Simulation summary

complex of one oxygen vacancy and 2 hydrogen atoms near the a-HfO2/a-Al2O3 interface (0.1 Å into the a-Al2O3 from interface 1) was studied in r2SCAN meta-GGA (remark: one site in one model; a lower structure may be missing; the passivant doesn't stay bonded at the defect; binding against interstitial H probably comes from the glass's unlike sites, not an attraction; includes a wider rearrangement of the stack; not checked against measurements), where its binding energy (positive if bound) relative to 2 separate atoms of interstitial H 4.6 Å into the amorphous Al2O3, Fermi level at mid-gap of amorphous HfO2 equals 0.51 eV.